First-principles data

- amorphous Si85Na15 oxide: r²SCAN (remark: a learned potential made the glass) static dielectric constant 4.32
- glassy HfAlYOxNy (Hf:Al:Y = 54:32:14, O:N = 78:22): r²SCAN (remark: a learned potential made the glass) static dielectric constant 17.5
- amorphous Sb59Se41: r2SCAN with HSE06's shift (remark: a learned potential made the glass) refractive index at 1550 nm 4.392
- melt-quenched amorphous As23Sb23Se54: r2SCAN with HSE06's shift (remark: a learned potential made the glass) refractive index at 1550 nm 3.190
- melt-quenched amorphous (SiO2)0.75(TiO2)0.25: r2SCAN+rVV10 (remark: a learned potential made the glass) density 2.436 g/cm³, Young's modulus 63.3 GPa, mean coordination of the cations 4.12, mean bond length 1.676 Å, formation energy -3.03 eV/atom
- melt-quenched amorphous (In2O3)0.818(SiO2)0.182: r²SCAN (remark: a learned potential made the glass) static dielectric constant 15.9
- amorphous Sn65Ga16In13Zn6 oxide: r²SCAN (remark: a learned potential made the glass) static dielectric constant 13.5
- melt-quenched amorphous Ge14Se23S63: r²SCAN (remark: a learned potential made the glass) static dielectric constant 5.68
- melt-quenched amorphous (In2O3)0.227(SnO2)0.405(SiO2)0.368: r²SCAN (remark: a learned potential made the glass) static dielectric constant 12.0
- amorphous Mo74Ti21Zr5: r²SCAN (remark: a learned potential made the glass) density 8.581 g/cm³, mean coordination 12.9, mean bond length 2.906 Å, formation energy 0.207 eV/atom
- melt-quenched amorphous Si56N15H29 (at.%, mass density 2.368 g cm⁻³): r2SCAN with HSE06's shift (remark: a learned potential made the glass; this method failed a lab check: refractive index) refractive index at 633 nm 3.431
- melt-quenched amorphous (TiO2)0.758(La2O3)0.193(Ta2O5)0.05: r2SCAN with HSE06's shift (remark: a learned potential made the glass) calculated Tauc gap 4.29 eV, refractive index at 633 nm 2.247
- a-Co84Zr11W5: r²SCAN (remark: a learned potential made the glass) density 9.240 g/cm³, mean bond length 2.594 Å, formation energy 0.0602 eV/atom
- melt-quenched amorphous As23Sb39Se38: r2SCAN with HSE06's shift (remark: a learned potential made the glass) refractive index at 1550 nm 4.296
- melt-quenched amorphous (Al2O3)0.639(HfO2)0.361: r²SCAN (remark: a learned potential made the glass) static dielectric constant 11.1
- melt-quenched amorphous Ge34Sb13Te23S30: r²SCAN (remark: a learned potential made the glass) static dielectric constant 25.9